Simulation summary

rSCAN gives a film, in (001) orientation, of AlN (aluminum nitride) (ca. 8 Å thick, outermost aluminum exchanged for gallium) a calculated VBM–CBM gap of 1.3 eV.
When SrH2 (Pnma) is measured, the formation enthalpy is -177 kJ/mol (α, PbCl2 type, 298 K). DFT-PBEsol gives cotunnite-type SrH2 [Pnma] an E_form of -0.6 eV atom⁻¹.
DFT-PBEsol gives Si replacing Ge (Si_Ge) in YAl2Ge2 [P-3m1] (1-in-12 replacement) a length of lattice vector a of 4.220 angstrom, a length of lattice vector c of 6.559 angstrom, an average bond length at the dopant site (4 nearest neighbors) of 2.498 angstrom and an atomic volume change ΔΩ/Ω0 of -0.304 %.
DFT-PBEsol gives a (11-20)-oriented Pd2AgSn2 surface [P3m1] (4.4 Å thick) a calculated VBM–CBM gap of 0.0 eV.
DFT-PBEsol gives a (10-10)-oriented Li2HCl surface [R-3m] (4.8 Å thick) a surface energy of 0.4 J/m².
When Si (Fd-3m) is measured, the longitudinal speed of sound is 9 km/s (cubic), the transverse speed of sound is 5.32 km/s (298 K, quasi-isotropic) and the Debye temperature is 649 K (0 K, from elastic constants). DFT-PBE gives Si (silicon) a speed of sound (longitudinal, polycrystalline) of 8.695 km/s, an isotropic aggregate VS of 5.242 km/s and a θD from elastic constants of 631.1 K.
DFT-PBEsol predicts that the neutral Al vacancy (V_Al) in alpha-lithium metaaluminate [R-3m] (calculated in a cell of 64 atoms) has a net magnetic moment of the simulation cell (spin only) of 3 μB and a largest atomic spin magnetic moment of 0.304 μB.
DFT-PBE predicts that a (110)-oriented TiTaAl2 surface [Pmmm] (6.9 Å thick) (remark: doubtful: it includes the strain energy of another functional's geometry) has a surface energy of 1.8 J/m².
DFT-PBEsol predicts that Sn4SiGe5 [R3m] has an E_form of 0.1 eV atom⁻¹.
DFT (LDA) predicts that a two-dimensional (2D) nanosheet of CuAl2S4 [R3m] (1L) (remark: doubtful) has a work function of 6.8 eV.
DFT-PBEsol predicts that the (0001) surface of ReFe3 [P63/mmc] (6.0 Å film) (remark: doubtful) has a mean nearest-neighbor separation of 2.405 angstrom, a slab thickness between the outermost nuclei of 3.864 angstrom and a shortest interatomic distance d_min of 2.397 angstrom.
SevenNet-l3i5 (machine-learned potential) gives SnGeSi2O8 [P1] an isotropic aggregate VS of 2.391 km/s and a θD from elastic constants of 296.9 K.
In experiments on InSb (F-43m), the ionisation energy is 4.77 eV. DFT-HSE06 gives a (11-20)-oriented wurtzite indium(III) antimonide surface [P63mc] (9.4 Å thick) an E_vac − E_VBM of 5.1 eV.
DFT-PBE predicts that a (11-20)-oriented CaMg2Bi2 surface [P-3m1] (9.6 Å thick) has a mean nearest-neighbor separation of 2.982 angstrom, a slab thickness between the outermost nuclei of 7.637 angstrom and a shortest interatomic distance d_min of 2.909 angstrom.
Experiment gives InN (P63mc) an electron affinity of 5.8 eV (approximate value). DFT-PBE predicts that the (11-20) surface plane of InN (indium(III) nitride) (5.3 Å thick) has an electron affinity χ of 4.9 eV.
DFT (LDA) predicts that a sheet of CdCl2 [R-3m] (4 layers) has an electron affinity χ of 4.8 eV.